First-principles data

GaAl2N3 in P3m1 / PBE+D3 / conduction-band effective mass: 0.25 m₀
orthorhombic NbTa2AsO10 in Amm2, -1.5% equibiaxial strain in (001) / PET-OMat-S+D3(BJ) (machine-learned potential) / V/N: 15.9 Å^3/atom
WMoGe2Si2 in P4mm / PW91 / calculated band gap Eg: 0.00 eV
orthorhombic NiCoHf3Si3 in Amm2, -1.6% equibiaxial strain in (001) / PBE / unit cell dimension a: 12.63 Å / b: 3.768 Å / unit-cell parameter c: 10.08 Å / ρ: 10.21 g cm⁻³ / mean nearest-neighbour (NN) spacing: 2.436 Å / shortest Hf nearest-neighbour distance: 2.638 Å